At the DD-PBE0 on HSE06 geometries level, a nearest-neighbor N$_{O}$–Al$_{Y}$ pair in cubic Y$_2$O$_3$ (charge +2, spin 1/2, on the Y site with 6 O at a mean 2.28 Å, about C1 symmetry, nucleus: O with 1 Al at 1.81 Å and 3 Y at 2.30 to 2.45 Å, 2.73 Å from the atom with the most spin) shows an isotropic part of the ¹⁷O hyperfine tensor of -3.98 MHz, a ¹⁷O dipolar hyperfine coupling T (A∥ = a$_{iso}$ + 2T) of -2.28 MHz, a ¹⁷O quadrupole coupling constant of -1.94 MHz and a site spin magnetisation (Voronoi-cell integration) of 0.012 electrons.

According to DD-PBE0 on HSE06 geometries, a nearest-neighbor V$_{Mg}$–B$_{Mg}$ pair in periclase (MgO) (charge 0, spin 1/2, about Cs symmetry, nucleus: O with 6 Mg at 2.08 to 2.14 Å, 2.93 Å from the atom with the most spin, mean of 2 alike) (remark: HSE06, which gave the structure, may spread the hole too far) has an isotropic part of the ¹⁷O hyperfine tensor of -2.44 MHz, a ¹⁷O dipolar hyperfine coupling T (A∥ = a$_{iso}$ + 2T) of -4.24 MHz, a ¹⁷O quadrupole coupling constant of -0.62 MHz and a site spin magnetisation (Voronoi-cell integration) of 0.022 electrons.

At the r2SCAN on HSE06 geometries level, Mg on Ga's site next to Si on Ga's site in β-Ga2O3 in C2/m (charge +1, spin 1/2, on the Ga site with 4 O at a mean 1.84 Å and the Ga site with 6 O at a mean 2.00 Å, about C1 symmetry, nucleus: O with 3 Ga at 1.85 to 1.94 Å, 2.72 Å from the atom with the most spin) (remark: in a test radical the isotropic part was over 25% off the all-electron value) shows an isotropic part of the ¹⁷O hyperfine tensor of -10.8 MHz and a ¹⁷O dipolar hyperfine coupling T (A∥ = a$_{iso}$ + 2T) of -11.4 MHz.

According to r2SCAN on HSE06 geometries, a nearest-neighbor Zr$_{Si}$–Hf$_{Si}$ pair in low quartz (SiO$_2$) (charge +1, spin 1/2, about C1 symmetry, nucleus: O with 1 Si at 1.62 Å and 1 Zr at 1.93 Å, 2.48 Å from the atom with the most spin) (remark: in a test radical the isotropic part was over 25% off the all-electron value) has an isotropic part of the ¹⁷O hyperfine tensor of -23.6 MHz and a ¹⁷O dipolar hyperfine coupling T (A∥ = a$_{iso}$ + 2T) of -14.9 MHz.

According to r2SCAN on HSE06 geometries, a nearest-neighbor Ta$_{Hf}$–Sr$_{Hf}$ pair in o-HfO$_2$ in Pca2$_1$ (charge 0, spin 1/2, about C1 symmetry, nucleus: O with 3 Hf at 2.03 to 2.14 Å, 4.55 Å from the atom with the most spin) (remark: this charge is never the stable one; the electron may be partly the host's own; in a test radical the isotropic part was over 25% off the all-electron value) has an isotropic part of the ¹⁷O hyperfine tensor of -3.94 MHz and a ¹⁷O dipolar hyperfine coupling T (A∥ = a$_{iso}$ + 2T) of -3.99 MHz.

At the DD-PBE0 on HSE06 geometries level, a nearest-neighbor Y$_{Hf}$–Al$_{Hf}$ pair in HfZrO$_4$ in Pc (polar orthorhombic phase, Hf and Zr in alternate (001) planes, charge -1, spin 1/2, about C1 symmetry, nucleus: O with 1 Al at 1.90 Å, 1 Zr at 2.33 Å and 1 Y at 2.56 Å, with the most spin) (remark: this charge is never the stable one) shows an isotropic part of the ¹⁷O hyperfine tensor of -46.1 MHz, a ¹⁷O dipolar hyperfine coupling T (A∥ = a$_{iso}$ + 2T) of -107 MHz, a ¹⁷O quadrupole coupling constant of -11.3 MHz and a site spin magnetisation (Voronoi-cell integration) of 0.699 electrons.

According to PBEsol on HSE06 geometries, Cu$_{Ge}$ in argutite (GeO$_2$) (charge 0, spin 3/2, about Cs symmetry, nucleus: O with 2 Ge at 1.85 Å and 1 Cu at 1.95 Å, 1.95 Å from the atom with the most spin, mean of 2 alike) (remark: not a gapped ground state in this method) has an isotropic part of the ¹⁷O hyperfine tensor of -27.9 MHz, a ¹⁷O dipolar hyperfine coupling T (A∥ = a$_{iso}$ + 2T) of -6.32 MHz, a ¹⁷O quadrupole coupling constant of 7.92 MHz and a site spin magnetisation (Voronoi-cell integration) of 0.144 electrons.

At the r2SCAN on HSE06 geometries level, Ir$_{Ti}$ in rutile (TiO$_2$) (charge +1, spin 1, about D2h symmetry, nucleus: O with 3 Ti at 1.94 to 1.98 Å, 4.57 Å from the atom with the most spin, mean of 8 alike) (remark: in a test radical the isotropic part was over 25% off the all-electron value) shows an isotropic part of the ¹⁷O hyperfine tensor of -0.37 MHz and a ¹⁷O dipolar hyperfine coupling T (A∥ = a$_{iso}$ + 2T) of -0.47 MHz.

According to HSE06, a nearest-neighbor Ga$_{Zn}$–Cu$_{Zn}$ pair in zincite (ZnO) (charge +1, spin 1/2, about C1 symmetry, nucleus: O with 1 Ga at 1.84 Å, 2 Zn at 2.01 Å and 1 Cu at 2.20 Å, 2.2 Å from the atom with the most spin) has an isotropic part of the ¹⁷O hyperfine tensor of 1.99 MHz, a ¹⁷O dipolar hyperfine coupling T (A∥ = a$_{iso}$ + 2T) of 0.56 MHz, a ¹⁷O quadrupole coupling constant of -2.68 MHz, a quadrupolar asymmetry parameter η$_Q$ of 0.57, a site spin magnetisation (Voronoi-cell integration) of 0.000 electrons and a N$_p$↑ − N$_p$↓ in the atom's PAW sphere of 0.001 electrons.

According to HSE06, a nearest-neighbor Ta$_{Zr}$–Al$_{Zr}$ pair in monoclinic ZrO$_2$ in P2$_1$/c (charge +1, spin 1/2, about C1 symmetry, nucleus: O with 1 Al at 1.85 Å and 2 Zr at 2.05 to 2.17 Å, 2.67 Å from the atom with the most spin) (remark: a lower, rearranged state exists) has an isotropic part of the ¹⁷O hyperfine tensor of -7.01 MHz, a ¹⁷O dipolar hyperfine coupling T (A∥ = a$_{iso}$ + 2T) of -6.28 MHz, a ¹⁷O quadrupole coupling constant of -1.13 MHz, a quadrupolar asymmetry parameter η$_Q$ of 0.34, a site spin magnetisation (Voronoi-cell integration) of 0.035 electrons and a PAW-sphere s spin population of the atom of 0.001 electrons.

At the HSE06 level, a nearest-neighbor Si$_{Al}$–N$_{O}$ pair in θ-Al$_2$O$_3$ in C2/m (charge +1, spin 1/2, on the Al site with 4 O at a mean 1.77 Å and the O site with 3 Al at a mean 1.79 Å, about C1 symmetry, nucleus: O with 3 Al at 1.76 to 1.86 Å, 2.89 Å from the atom with the most spin) shows an isotropic part of the ¹⁷O hyperfine tensor of -2.89 MHz, a ¹⁷O dipolar hyperfine coupling T (A∥ = a$_{iso}$ + 2T) of -3.93 MHz, a ¹⁷O quadrupole coupling constant of 3.67 MHz, a quadrupolar asymmetry parameter η$_Q$ of 0.35, a site spin magnetisation (Voronoi-cell integration) of 0.021 electrons and a PAW-sphere s spin population of the atom of 0.001 electrons.

At the r2SCAN on HSE06 geometries level, Ir$_{In}$ in cubic In$_2$O$_3$ (charge +2, spin 1, on the In site with 6 O at a mean 2.18 Å, about Ci symmetry, nucleus: O with 1 Ir at 2.02 Å and 3 In at 2.22 to 2.28 Å, 2.02 Å from the atom with the most spin, mean of 2 alike) (remark: in a test radical the isotropic part was over 25% off the all-electron value) shows an isotropic part of the ¹⁷O hyperfine tensor of -1.76 MHz and a ¹⁷O dipolar hyperfine coupling T (A∥ = a$_{iso}$ + 2T) of -2.28 MHz.

According to HSE06, a nearest-neighbor P$_{Si}$–B$_{Si}$ pair in hafnon (HfSiO$_4$) (charge -1, spin 1/2, about C1 symmetry, nucleus: O with 1 P at 1.68 Å and 2 Hf at 2.11 to 2.18 Å, 1.68 Å from the atom with the most spin) (remark: this charge is never the stable one) has an isotropic part of the ¹⁷O hyperfine tensor of -150 MHz, a ¹⁷O dipolar hyperfine coupling T (A∥ = a$_{iso}$ + 2T) of -27.4 MHz, a ¹⁷O quadrupole coupling constant of -4.13 MHz, a quadrupolar asymmetry parameter η$_Q$ of 0.57, a site spin magnetisation (Voronoi-cell integration) of 0.172 electrons and a PAW-sphere s spin population of the atom of 0.017 electrons.

At the r2SCAN on HSE06 geometries level, vanadium substituting for La in hexagonal La$_2$O$_3$ in P$\bar{3}$m1 (charge 0, spin 1, about C3v symmetry, nucleus: O with 1 V at 1.97 Å and 3 La at 2.36 Å, 1.97 Å from the atom with the most spin) (remark: in a test radical the isotropic part was over 25% off the all-electron value) shows an isotropic part of the ¹⁷O hyperfine tensor of -2.50 MHz and a ¹⁷O dipolar hyperfine coupling T (A∥ = a$_{iso}$ + 2T) of 2.37 MHz.